DFT results

PbSiN2 [P3m1, No. 156], biaxially strained by +1% in the (0001) plane; PBE+D3(BJ); a: 3.150 Å; length of lattice vector c: 7.109 Å; density ρ: 7.158 g cm⁻³; ⟨d_NN⟩: 1.893 Å; shortest Pb nearest-neighbour distance: 2.251 Å; largest Pb–ligand distance in the first coordination shell: 2.251 Å
Al2Sc5P7 [C2/m, No. 12], biaxially strained by +1% in the (010) plane; DFT (r2SCAN); a: 11.91 Å; unit-cell parameter b: 5.251 Å; length of lattice vector c: 8.340 Å; density ρ: 3.182 g cm⁻³; ⟨d_NN⟩: 2.577 Å; shortest P nearest-neighbour distance: 2.504 Å
Ni3LaBa2O7 [Pmmm, No. 47]; PBE+U; a: 3.932 Å; unit-cell parameter b: 4.040 Å; length of lattice vector c: 11.65 Å
Al5Co2 [C2/m, No. 12]; DFT (LDA); a: 11.64 Å; unit-cell parameter b: 2.670 Å; length of lattice vector c: 6.226 Å; density ρ: 4.545 g cm⁻³; ⟨d_NN⟩: 2.451 Å; conventional-cell β: 107.3 degrees; vs experiment: Al5Co2 (P63/mmc): density = 4.329 g/cm³ (X-ray)
AlY3O6 [Cm, No. 8], at 4 GPa; DFT-PBE; a: 13.22 Å; unit-cell parameter b: 3.435 Å; length of lattice vector c: 6.091 Å; density ρ: 4.682 g cm⁻³; ⟨d_NN⟩: 2.011 Å; average distance from the Y site to its first coordination shell: 2.253 Å
NiIrRu2 [P2/m, No. 10], at 20 GPa; DFT-PBEsol; a: 4.433 Å; unit-cell parameter b: 2.608 Å; length of lattice vector c: 4.480 Å; density ρ: 15.36 g cm⁻³; ⟨d_NN⟩: 2.572 Å; shortest Ni nearest-neighbour distance: 2.572 Å
VOCl, 2D form; DFT-PBEsol; a: 3.275 Å; unit-cell parameter b: 3.830 Å; ⟨d_NN⟩: 2.079 Å; height difference Δz between the highest and lowest atoms: 4.967 Å
Hf2SrBaO6 [P4/mmm, No. 123], biaxially strained by +0.8% in the (110) plane; DFT-PBEsol; a: 4.131 Å; length of lattice vector c: 8.315 Å; density ρ: 7.935 g cm⁻³; ⟨d_NN⟩: 2.231 Å; shortest O nearest-neighbour distance: 2.050 Å; largest O–ligand distance in the first coordination shell: 2.108 Å